Crystal	System	Theory	Remark	Result
amorphous oxide of Ga and Zn in the atomic ratio 1:2	O atom (bonded to 1 Ga and 2 Zn; 3.56 Å from the defect) at interstitial H (charge -1; as a hydroxyl; nearest metals Ga at 2.4 Å, Zn at 2.4 Å, Zn at 2.5 Å, Zn at 2.6 Å and Zn at 2.7 Å)	HSE06 on r2SCAN geometries	such values missed their lab check; a learned potential made the glass; metals trap two of the electrons, and in HSE06 such forms are almost never as stable as charge +1	quadrupole coupling C_Q of ¹⁷O 5.67 MHz
amorphous oxide of In and Ga in the atomic ratio 1:2	O atom (bonded to 1 In and 2 Ga; 2.82 Å from the defect) at an O vacancy holding two H (charge +2; as one H on metal and a hydroxyl; the missing O was bonded to 2 Ga; nearest metals Ga at 1.8 Å, Ga at 2.0 Å, Ga at 2.7 Å, In at 3.3 Å and In at 3.5 Å)	HSE06 on r2SCAN geometries	such values missed their lab check; a learned potential made the glass	quadrupole coupling C_Q of ¹⁷O 4.71 MHz
amorphous In-Ga-Zn oxide (In:Ga:Zn = 1:4:1)	O atom (bonded to 3 Ga at 1.84 to 1.89 Å), defect-free, quenched sample 3	LAK on r2SCAN geometries	such values missed their lab check; a learned potential made the glass	quadrupole coupling C_Q of ¹⁷O 5.35 MHz
amorphous In-Ga oxide (In:Ga = 2:1)	O atom (bonded to 2 In and 1 Ga; to 3 In and 1 Ga without the defect; 2.70 Å from the defect) at an O vacancy (charge +2; the missing O was bonded to 1 In and 2 Ga; nearest metals Ga at 2.1 Å, Ga at 2.2 Å, In at 2.3 Å, Ga at 3.2 Å and In at 3.5 Å)	LAK on r2SCAN geometries	such values missed their lab check; a learned potential made the glass	quadrupole coupling C_Q of ¹⁷O 4.56 MHz
amorphous In-Ga-Zn oxide (In:Ga:Zn = 10:1:1)	O atom (bonded to 3 In; 2.38 Å from the defect) at an O vacancy with one H 2.3 Å away (charge -1; as H on metal; the missing O was bonded to 3 In; the metals nearest to the vacant site are In at 1.5 Å, In at 1.9 Å, In at 2.3 Å, In at 3.1 Å and In at 3.5 Å)	LAK on r2SCAN geometries	such values missed their lab check; a learned potential made the glass; it may ionize in a larger cell; metals trap two of the electrons, and in HSE06 such forms are almost never as stable as charge +1	quadrupole coupling C_Q of ¹⁷O 5.00 MHz
amorphous oxide of In and Zn in the atomic ratio 2:1	O atom (bonded to 3 In and 1 Zn; 3.07 Å from the defect) at interstitial H (charge -1; as a hydroxyl; nearest metals Zn at 2.4 Å, In at 2.8 Å, In at 2.9 Å, In at 3.0 Å and In at 3.1 Å)	LAK on r2SCAN geometries	such values missed their lab check; a learned potential made the glass; metals trap two of the electrons, and in HSE06 such forms are almost never as stable as charge +1	quadrupole coupling C_Q of ¹⁷O 1.93 MHz
amorphous oxide of In and Zn in the atomic ratio 1:5	O atom (bonded to 4 Zn; 3.84 Å from the defect) at interstitial H (charge -1; as H on metal; nearest metals In at 1.8 Å, Zn at 2.7 Å, In at 2.8 Å, Zn at 2.9 Å and Zn at 2.9 Å)	r2SCAN	such values missed their lab check; a learned potential made the glass; usually not the lowest form at this charge; includes a lasting rearrangement of the glass	quadrupole coupling C_Q of ¹⁷O 2.75 MHz; field-gradient asymmetry η 0.49
amorphous phase of In-Ga-Zn-O with 5:1:3 cation stoichiometry	O atom (bonded to 1 In, 1 Ga and 1 Zn at 1.85 to 2.07 Å), defect-free quenched configuration #6	LAK on r2SCAN geometries	such values missed their lab check; a learned potential made the glass	quadrupole coupling C_Q of ¹⁷O 3.75 MHz
amorphous oxide of In and Ga in the atomic ratio 1:1	O atom (bonded to 2 In and 1 Ga; 3.79 Å from the defect) at interstitial H (charge -1; as a hydroxyl; nearest metals Ga at 2.4 Å, Ga at 2.6 Å, Ga at 2.6 Å, In at 2.7 Å and In at 3.4 Å)	HSE06 on r2SCAN geometries	such values missed their lab check; a learned potential made the glass; metals trap two of the electrons, and in HSE06 such forms are almost never as stable as charge +1	quadrupole coupling C_Q of ¹⁷O 4.72 MHz
amorphous InGaZnO4 (a-InGaZnO4)	O atom (bonded to 3 In and 1 Zn; 2.70 Å from the defect) at an O vacancy holding one H (charge -1; as H on metal; the missing O was bonded to 2 Ga and 1 Zn; nearest metals Ga at 1.5 Å, Ga at 1.5 Å, Zn at 2.0 Å, Zn at 3.8 Å and In at 3.8 Å)	LAK on r2SCAN geometries	such values missed their lab check; a learned potential made the glass; metals trap two of the electrons, and in HSE06 such forms are almost never as stable as charge +1	quadrupole coupling C_Q of ¹⁷O -2.21 MHz
amorphous oxide of Ga and Zn in the atomic ratio 1:5	O atom (bonded to 4 Zn; 2.94 Å from the defect) at interstitial H (charge -1; as H on metal; nearest metals Zn at 1.6 Å, Zn at 1.7 Å, Zn at 2.4 Å, Zn at 2.4 Å and Zn at 3.0 Å)	LAK on r2SCAN geometries	such values missed their lab check; a learned potential made the glass; usually not the lowest form at this charge	quadrupole coupling C_Q of ¹⁷O -3.12 MHz
amorphous oxide of Ga and Zn in the atomic ratio 2:1	O atom (bonded to 3 Ga; 2.82 Å from the defect) at an O vacancy holding one H (charge -1; as H on metal; the missing O was bonded to 2 Ga and 1 Zn; nearest metals Ga at 1.6 Å, Zn at 1.8 Å, Ga at 3.1 Å, Zn at 3.4 Å and Ga at 3.5 Å)	LAK on r2SCAN geometries	such values missed their lab check; a learned potential made the glass; metals trap two of the electrons	quadrupole coupling C_Q of ¹⁷O 4.34 MHz
amorphous phase of In-Ga-Zn-O with 3:1:1 cation stoichiometry	O atom (bonded to 3 In; 3.46 Å from the defect) at an O vacancy (charge +2; the missing O was bonded to 3 In and 1 Zn; nearest metals In at 2.5 Å, In at 2.6 Å, Zn at 2.7 Å, In at 2.9 Å and In at 3.4 Å)	LAK on r2SCAN geometries	such values missed their lab check; a learned potential made the glass	quadrupole coupling C_Q of ¹⁷O 5.82 MHz
amorphous In-Ga-Zn oxide (In:Ga:Zn = 2:1:3)	O atom (bonded to 1 In and 3 Zn; to 4 Zn without the defect; 2.71 Å from the defect) at an O vacancy holding one H (charge +1; as H on metal; the missing O was bonded to 1 Ga and 2 Zn; nearest metals Ga at 1.8 Å, Zn at 1.9 Å, Zn at 2.1 Å, Zn at 2.9 Å and Ga at 3.3 Å)	r2SCAN	such values missed their lab check; a learned potential made the glass	quadrupole coupling C_Q of ¹⁷O 1.37 MHz; field-gradient asymmetry η 0.42
amorphous phase of In-Ga-Zn-O with 2:3:1 cation stoichiometry	O atom (bonded to 2 Ga and 1 Zn at 1.88 to 1.98 Å), defect-free quenched configuration #8	r2SCAN with semicore states	such values missed their lab check; a learned potential made the glass	quadrupole coupling C_Q of ¹⁷O 5.26 MHz
amorphous oxide of In and Ga in the atomic ratio 1:5	O atom (bonded to 2 In and 1 Ga; 3.79 Å from the defect) at an O vacancy (charge +2; the missing O was bonded to 3 Ga; nearest metals Ga at 2.2 Å, Ga at 2.6 Å, Ga at 2.9 Å, Ga at 3.1 Å and Ga at 3.1 Å)	r2SCAN	such values missed their lab check; a learned potential made the glass	quadrupole coupling C_Q of ¹⁷O 4.61 MHz; field-gradient asymmetry η 0.73
amorphous oxide of In and Zn in the atomic ratio 5:1	O atom (bonded to 3 In and 1 Zn; 2.25 Å from the defect) at an O vacancy holding two H (charge 0; as two H on metals; the missing O was bonded to 2 In and 1 Zn; nearest metals Zn at 1.9 Å, In at 2.2 Å, In at 2.4 Å, Zn at 3.2 Å and In at 3.4 Å)	LAK on r2SCAN geometries	such values missed their lab check; a learned potential made the glass; the structure isn't a minimum in HSE06	quadrupole coupling C_Q of ¹⁷O 4.30 MHz
amorphous phase of In-Ga-Zn-O with 3:2:1 cation stoichiometry	O atom (bonded to 1 In and 2 Ga at 1.87 to 2.16 Å), defect-free quenched configuration #3	r2SCAN with semicore states	such values missed their lab check; a learned potential made the glass	quadrupole coupling C_Q of ¹⁷O 5.38 MHz
amorphous oxide of Ga and Zn in the atomic ratio 1:1	O atom (bonded to 1 Ga and 3 Zn at 1.91 to 2.08 Å), defect-free quenched configuration #7	r2SCAN with semicore states	such values missed their lab check; a learned potential made the glass	quadrupole coupling C_Q of ¹⁷O 1.66 MHz
amorphous In-Ga-Zn oxide (In:Ga:Zn = 1:3:2)	O atom (bonded to 3 Ga; 3.04 Å from the defect) at an O vacancy (charge 0; the missing O was bonded to 2 Ga and 1 Zn; nearest metals Ga at 1.5 Å, Ga at 1.5 Å, Zn at 2.0 Å, Ga at 2.9 Å and Zn at 3.5 Å)	LAK on r2SCAN geometries	such values missed their lab check; a learned potential made the glass	quadrupole coupling C_Q of ¹⁷O 5.46 MHz
amorphous In-Ga oxide (In:Ga = 3:1)	O atom (bonded to 3 In and 1 Ga; 3.46 Å from the defect) at an O vacancy holding two H (charge +2; as one H on metal and a hydroxyl; the missing O was bonded to 3 In and 1 Ga; nearest metals Ga at 2.0 Å, In at 2.1 Å, In at 2.2 Å, In at 2.4 Å and In at 3.6 Å)	r2SCAN	such values missed their lab check; a learned potential made the glass	quadrupole coupling C_Q of ¹⁷O 2.66 MHz; field-gradient asymmetry η 0.44
amorphous oxide of Ga and Zn in the atomic ratio 5:1	O atom (bonded to 2 Ga and 1 Zn; 3.71 Å from the defect) at interstitial H (charge -1; as H on metal; nearest metals Ga at 1.6 Å, Ga at 1.6 Å, Ga at 2.9 Å, Ga at 3.0 Å and Ga at 3.3 Å)	r2SCAN	such values missed their lab check; a learned potential made the glass; usually not the lowest form at this charge	quadrupole coupling C_Q of ¹⁷O 5.99 MHz; field-gradient asymmetry η 0.52
amorphous phase of In-Ga-Zn-O with 5:1:6 cation stoichiometry	O atom (bonded to 1 In and 3 Zn at 1.89 to 2.29 Å), defect-free quenched configuration #5	r2SCAN with semicore states	such values missed their lab check; a learned potential made the glass	quadrupole coupling C_Q of ¹⁷O 2.47 MHz
amorphous In-Zn oxide (In:Zn = 1:2)	O atom (bonded to 1 In and 3 Zn; 2.75 Å from the defect) at an O vacancy (charge +2; the missing O was bonded to 2 In and 2 Zn; nearest metals In at 2.2 Å, Zn at 2.2 Å, In at 2.3 Å, Zn at 2.8 Å and Zn at 3.4 Å)	r2SCAN	such values missed their lab check; a learned potential made the glass; the sign means little, as η is near 1	quadrupole coupling C_Q of ¹⁷O -2.16 MHz; field-gradient asymmetry η 0.94